Simulation summary

tetragonal MgAg₂GeSe₄ in I4̄, (100) slab, 14.8 Å thick by optB86b-vdW (remark: doubtful: it includes the strain energy of another functional's geometry) → surface energy per unit area 0.59 J m⁻²
orthorhombic La₂SnO₅ in Pbam, (100) slab, 9.8 Å thick by HISS (remark: doubtful: it includes the strain energy of another functional's geometry) → surface energy per unit area 0.83 J m⁻²
CdZn4SeTe4 in Imm2, (100) surface, 8.6 Å film by PET-OMat-S (machine-learned potential) → surface energy per unit area 0.23 J m⁻²
Ti2TaNbC3 in R3m, (11-20) surface, 7.7 Å film by r²SCAN → surface energy per unit area 3.31 J m⁻²
trigonal Co₂Ni₇ in P3̄1m, (112̄0) slab, 8.5 Å thick by HSE12 (remark: doubtful: it includes the strain energy of another functional's geometry) → surface energy per unit area 1.69 J m⁻²
orthorhombic Ag₂ClF₂ in Fddd, (001) slab, 9.5 Å thick by optB88-vdW → surface energy per unit area 0.41 J m⁻²
monoclinic CuAlSSe in Cc, (010) slab, 11.5 Å thick by HSE → surface energy per unit area 0.50 J m⁻²
Hf2PdAu3 in P4mm, (110) surface, 7.4 Å film by MACE-MPA-0 (machine-learned potential) → surface energy per unit area 1.21 J m⁻²
tetragonal CdHg₄SSe₄ in I4̄m2, (100) slab, 6.4 Å thick by PET-OMat-S (machine-learned potential) → surface energy per unit area 0.18 J m⁻²
hexagonal Sr₂PdGa₃ in P6̄m2, (112̄0) slab, 8.7 Å thick by r²SCAN → surface energy per unit area 0.96 J m⁻²
rhombohedral LaPdGaAl in R3m, (112̄0) slab, 4.2 Å thick by DFT-LDA (remark: doubtful: it includes the strain energy of another functional's geometry) → surface energy per unit area 1.41 J m⁻²
orthorhombic MgY₆Ru₅ in Immm, (001) slab, 21.6 Å thick by GGA-PBEsol → surface energy per unit area 1.67 J m⁻²
orthorhombic ScHfNi in Pnma, (001) slab, 15.3 Å thick by PET-OMat-S (machine-learned potential) → surface energy per unit area 1.51 J m⁻²
orthorhombic calcium ferrate(IV) in Pnma, (100) slab, 5.3 Å thick by r²SCAN → surface energy per unit area 0.93 J m⁻²
tetragonal Ti₄CuGa₅ in P4/m, (110) slab, 4.4 Å thick by GGA-PBEsol → surface energy per unit area 2.18 J m⁻²
tetragonal Cu₈Ge in I4/mmm, (100) slab, 3.8 Å thick by HSE (remark: doubtful: it includes the strain energy of another functional's geometry) → surface energy per unit area 1.45 J m⁻²
tetragonal Mg₂ScZn in I4/mmm, (100) slab, 9.0 Å thick by GGA-PBEsol → surface energy per unit area 1.14 J m⁻²
FeCo3 in R-3m, (11-20) surface, 6.2 Å film by SevenNet-0 (machine-learned potential) → surface energy per unit area 2.32 J m⁻²
tetragonal NaH₃ZnO₃ in P4₂bc, (100) slab, 10.7 Å thick by PET-OMAD-S (machine-learned potential) → surface energy per unit area 0.49 J m⁻²
Sc4ZrN5 in Immm, (010) surface, 4.5 Å film by HSE (remark: doubtful: it includes the strain energy of another functional's geometry) → surface energy per unit area 1.45 J m⁻²
hexagonal BaPd₂Ge in P6₃/mmc, (112̄0) slab, 8.8 Å thick by HSE (remark: doubtful: it includes the strain energy of another functional's geometry) → surface energy per unit area 0.85 J m⁻²
tetragonal CaScTiPt₂ in I4̄m2, (100) slab, 6.6 Å thick by HSE (remark: doubtful: it includes the strain energy of another functional's geometry) → surface energy per unit area 1.37 J m⁻²
hexagonal AuGa in P6₃/mmc, (112̄0) slab, 3.8 Å thick by r²SCAN+SOC (remark: doubtful: it includes the strain energy of another functional's geometry) → surface energy per unit area 0.89 J m⁻²
tetragonal Zr₂MoGe₂ in P4/mbm, (100) slab, 6.8 Å thick by HISS+SOC (remark: doubtful: it includes the strain energy of another functional's geometry) → surface energy per unit area 2.66 J m⁻²
monoclinic TiCu₃O₄ in Cm, (010) slab, 4.4 Å thick by HSE (remark: doubtful: it includes the strain energy of another functional's geometry) → surface energy per unit area 0.69 J m⁻²
AgCu2Sn4 in R-3m, (10-11) surface, 3.7 Å film by GGA-PBEsol → surface energy per unit area 0.62 J m⁻²
tetragonal BaAu₂Si in I4₁/amd, (110) slab, 3.8 Å thick by SevenNet-0 (machine-learned potential) → surface energy per unit area 0.58 J m⁻²
Co2PdNi2 in I4/mmm, (101) surface, 10.0 Å film by GGA-PBEsol → surface energy per unit area 2.47 J m⁻²
cubic MgTaRuIr in F4̄3m, (110) slab, 15.4 Å thick by GGA-PBEsol → surface energy per unit area 2.66 J m⁻²
orthorhombic Hg₃Zn₂SeTe₄ in Imm2, (010) slab, 4.4 Å thick by DFT-LDA (remark: doubtful: it includes the strain energy of another functional's geometry) → surface energy per unit area 0.27 J m⁻²
orthorhombic MnSnSb₂O₈ in Cmmm, (010) slab, 10.2 Å thick by HSE (remark: not the ground state; doubtful: it includes the strain energy of another functional's geometry) → surface energy per unit area 0.55 J m⁻²
tetragonal Ni₅Cu₄ in I4/mmm, (001) slab, 7.0 Å thick by MEAM (force field) → surface energy per unit area 1.62 J m⁻²